Computed values

SevenNet-l3i5 (machine-learned potential) predicts that YScZnNi in F-43m has a shear modulus (Hill average) of 20.26 GPa, a Young's modulus (Hill average) of 55.88 GPa, an elastic constant C11 of 107.1 GPa, an elastic constant C12 of 61.61 GPa, an elastic constant C44 of 18.75 GPa and a Poisson's ratio (Hill average) of 0.379.
PET-OMAD-S (machine-learned potential) gives Ba$_{3}$MgO in #221 a shear modulus (Hill average) of 8.80 GPa, a Young's modulus (Hill average) of 23.94 GPa, an elastic constant C11 of 33.44 GPa, an elastic constant C12 of 26.01 GPa, an elastic constant C44 of 15.48 GPa and a Poisson's ratio (Hill average) of 0.360.
EAM (force field) gives Zr$_{4}$NiPd in #123 a shear modulus (Hill average) of 33.90 GPa, a Young's modulus (Hill average) of 92.87 GPa, an elastic constant C11 of 144.0 GPa, an elastic constant C12 of 91.43 GPa, an elastic constant C13 of 116.6 GPa and an elastic constant C33 of 143.5 GPa.
PET-OMat-S (machine-learned potential) gives RhNiCu$_{2}$ in #25 a shear modulus (Hill average) of 66.22 GPa, a Young's modulus (Hill average) of 176.2 GPa, a Poisson's ratio (Hill average) of 0.331, a longitudinal speed of sound in a polycrystal of 5.171 km/s, a transverse speed of sound in a polycrystal of 2.601 km/s and an elastic Debye temperature of 376.8 K.
SevenNet-0 (machine-learned potential) predicts that KHBr$_{2}$ in #166 has a shear modulus (Hill average) of 1.66 GPa, a Young's modulus (Hill average) of 4.64 GPa, an elastic constant C11 of 8.34 GPa, an elastic constant C12 of 5.63 GPa, an elastic constant C13 of 7.91 GPa and an elastic constant C33 of 19.03 GPa.
CHGNet 0.3.0+D3(BJ) (machine-learned potential) gives KCe2FeO6 in R-3 a shear modulus (Hill average) of 29.62 GPa, a Young's modulus (Hill average) of 76.84 GPa, an elastic constant C11 of 161.1 GPa, an elastic constant C12 of 84.48 GPa, an elastic constant C13 of 16.17 GPa and an elastic constant C33 of 79.31 GPa.
PET-OMat-S (machine-learned potential) gives TaNb$_{2}$Ru in #216 a shear modulus (Hill average) of 79.01 GPa, a Young's modulus (Hill average) of 210.8 GPa, an elastic constant C11 of 358.6 GPa, an elastic constant C12 of 137.6 GPa, an elastic constant C44 of 62.95 GPa and a Poisson's ratio (Hill average) of 0.334.
PET-OMAD-S (machine-learned potential) predicts that La$_{2}$W$_{4}$SiGe$_{3}$C$_{2}$ in #107 has a shear modulus (Hill average) of 86.97 GPa, a Young's modulus (Hill average) of 220.0 GPa, a highest zone-centre vibration of the computed cell of 736.5 cm⁻¹, an energy of mixing from LaW2Si2C and LaW2Ge2C in the P4/mmm structure of -3.500 meV/atom, a Poisson's ratio (Hill average) of 0.265 and a longitudinal speed of sound in a polycrystal of 5.034 km/s.